DFT results

According to rVV10, Pt2NbS2Se4 [P3m1, #156] has an elastic tensor component C33 of 35.61 GPa, an elastic tensor component C44 of 16.77 GPa and a VRH Poisson's ratio of 0.261. According to PBEsol, Al3AgP2Se2 [P-4m2, #115] has an elastic tensor component C33 of 103.4 GPa, an elastic tensor component C44 of 30.00 GPa, a VRH Poisson's ratio of 0.333, a longitudinal sound speed in the polycrystalline material of 5.356 km/s, a polycrystalline transverse sound velocity of 2.678 km/s and an elastic Debye temperature θ_D of 318.1 K. At the PBEsol level, AlSc4C2Sb [P-6m2, #187] shows an elastic tensor component C33 of 187.8 GPa, an elastic tensor component C44 of 54.96 GPa, a VRH Poisson's ratio of 0.245, a longitudinal sound speed in the polycrystalline material of 6.520 km/s, a polycrystalline transverse sound velocity of 3.791 km/s and an elastic Debye temperature θ_D of 483.5 K. According to r2SCAN, SrSWO6 [P3, #143] has an elastic tensor component C33 of 47.33 GPa, an elastic tensor component C44 of 33.23 GPa, a VRH Poisson's ratio of 0.335, a longitudinal sound speed in the polycrystalline material of 3.857 km/s, a polycrystalline transverse sound velocity of 1.920 km/s and an elastic Debye temperature θ_D of 263.7 K. At the PBEsol level, NbMg4S5 [I4/m, #87] shows an elastic tensor component C33 of 222.9 GPa, an elastic tensor component C44 of 26.19 GPa, a highest Gamma-point phonon wavenumber of the calculated cell of 333.0 cm^-1, a VRH Poisson's ratio of 0.300, a longitudinal sound speed in the polycrystalline material of 6.475 km/s and a polycrystalline transverse sound velocity of 3.459 km/s. According to PBEsol, BeSe [P42/mnm] has an elastic tensor component C33 of 157.3 GPa, an elastic tensor component C44 of 43.36 GPa, a VRH Poisson's ratio of 0.291, a longitudinal sound speed in the polycrystalline material of 5.390 km/s, a polycrystalline transverse sound velocity of 2.927 km/s and an elastic Debye temperature θ_D of 372.7 K. At the PBEsol level, HfZrTa2Si2 [I4mm] shows an elastic tensor component C33 of 351.8 GPa, an elastic tensor component C44 of 88.46 GPa and a VRH Poisson's ratio of 0.324. At the PBEsol level, CuSr2LiO4 [P4/mmm, #123] shows an elastic tensor component C33 of 184.8 GPa, an elastic tensor component C44 of 49.52 GPa, a VRH Poisson's ratio of 0.265, a longitudinal sound speed in the polycrystalline material of 5.950 km/s, a polycrystalline transverse sound velocity of 3.364 km/s and an elastic Debye temperature θ_D of 475.3 K. At the HSE06 level, SnCdBa [P63/mmc, #194] shows an elastic tensor component C33 of 38.41 GPa, an elastic tensor component C44 of 24.35 GPa, a VRH Poisson's ratio of 0.196, a longitudinal sound speed in the polycrystalline material of 3.398 km/s, a polycrystalline transverse sound velocity of 2.090 km/s and an elastic Debye temperature θ_D of 210.9 K. At the PBEsol level, Sr3Cu2Mg2P4 [P-3m1] shows an elastic tensor component C33 of 104.3 GPa, an elastic tensor component C44 of 46.79 GPa, a VRH Poisson's ratio of 0.211, a longitudinal sound speed in the polycrystalline material of 5.657 km/s, a polycrystalline transverse sound velocity of 3.425 km/s and an elastic Debye temperature θ_D of 407.4 K. According to rVV10, Pt3TeS2Se3 [P3m1, #156] has an elastic tensor component C33 of 36.66 GPa, an elastic tensor component C44 of 25.14 GPa and a VRH Poisson's ratio of 0.260. At the PBEsol level, Li2NaRbSe2 [P4mm, #99] shows an elastic tensor component C33 of 25.17 GPa, an elastic tensor component C44 of 8.12 GPa, a VRH Poisson's ratio of 0.264, a longitudinal sound speed in the polycrystalline material of 3.410 km/s, a polycrystalline transverse sound velocity of 1.932 km/s and an elastic Debye temperature θ_D of 221.2 K.